Simulation summary

According to DFT (PBEsol), Pb2SO (Pmma, no. 51) has an E_form of -0.6 eV atom⁻¹.